Calculations on the hydrolytic cleavage of the Si–H bond in SiF3-H in liquid water (in pure water, 3 extra waters treated explicitly, associative pathway other than the most favorable one found) with r2SCAN-D4/SMD//B3LYP-D4 (remark: this method missed its lab check; rough, as a constrained structure stands in for a saddle) yield a ΔG‡ at 25 °C (maximum rise in G from the reactants or any prior minimum) of 44.8 kJ mol⁻¹.
Calculations on HF2⁻-induced splitting of GeCl2(OH)-OGeH3 (GeO2 model cluster) at its Ge–O bond under aqueous conditions (microsolvated by 3 extra waters, 1 mol/L etchant, associative route) with ωB97M-V/SMD//B3LYP-D4 (remark: this method missed its lab check) yield a ΔG‡ at 25 °C (maximum rise in G from the reactants or any prior minimum) of 32.9 kJ mol⁻¹, a log10 k (Eyring, per bond, k in s⁻¹, 25 °C, 1 M etchant) of 7.0 and a per-bond log_10(k_TST/L mol⁻¹ s⁻¹) at 25 °C in the dilute limit of 7.0.
Calculations on the splitting of the silicon–hydrogen bond of Si(GeH3)(SiH3)2–H (a cluster mimicking SiGe) by the HF2⁻ anion in water (3 additional explicit waters, etchant concentration 1 mol/L, associative mechanism, alternative to the lowest-energy path located) with ωB97M-V/C-PCM//B3LYP-D4 (remark: this method missed its lab check) yield a ΔG‡ at 25 °C (maximum rise in G from the reactants or any prior minimum) of 117.3 kJ mol⁻¹.
Calculations on the aqueous cleavage of the Si-H bond of Si(GeH3)(OH)2-H (a cluster model of SiGe) by OH⁻ (3 further explicit waters, etchant at 1 mol/L, associative path) with r2SCAN-D4/SMD//B3LYP-D4 (remark: this method missed its lab check) yield a ΔG‡ at 25 °C (maximum rise in G from the reactants or any prior minimum) of 50.2 kJ mol⁻¹ and a log10 k (Eyring, per bond, k in s⁻¹, 25 °C, 1 M etchant) of 4.0.
Calculations on the aqueous cleavage of the Si-Si bond of Si(GeH3)2(OH)-SiH3 (a cluster model of SiGe) by water (3 further explicit waters, in pure water, an alternative to the lowest path found, associative path) with LC-ωPBE-D3(BJ)/SMD//B3LYP-D4 (remark: this method missed its lab check) yield a ΔG‡ at 25 °C (maximum rise in G from the reactants or any prior minimum) of 124.0 kJ mol⁻¹.
With PBE0-D3(BJ)/SMD//B3LYP-D4, we obtain for the aqueous cleavage of the Si-N bond of Si(NH2)2F-NHSiH3 (a cluster model of silicon nitride) by H2SO4 (3 further explicit waters, etchant at 1 mol/L, its parts already together, an alternative to the lowest path found, associative path) (remark: this method missed its lab check; ωB97M-V's Si-N barriers are far below those from measured etch rates) a ΔG‡ at 25 °C (maximum rise in G from the reactants or any prior minimum) of 37.6 kJ mol⁻¹.
Calculations on the aqueous oxidation of the Si-Si bond of SiH3-SiH3 (a cluster model of silicon) by H2O2 with HCl (3 further explicit waters, etchant at 1 mol/L, its parts already together, an alternative to the lowest path found, multistep oxidation) with ωB97M-V/SMD//B3LYP-D4 (remark: this method missed its lab check) yield a ΔG‡ at 25 °C (maximum rise in G from the reactants or any prior minimum) of 142.0 kJ mol⁻¹.
Calculations on the aqueous cleavage of the Si-O bond of Si(OH)3-OSO2OH (a cluster model of SiO2 in sulfuric acid) by H3PO4 (microsolvated by 3 extra waters, 1 mol/L etchant, associative route) with ωB97M-V/SMD//B3LYP-D4 (remark: this method missed its lab check) yield a ΔG‡ at 25 °C (maximum rise in G from the reactants or any prior minimum) of 36.5 kJ mol⁻¹ and a log10 k (Eyring, per bond, k in s⁻¹, 25 °C, 1 M etchant) of 6.4.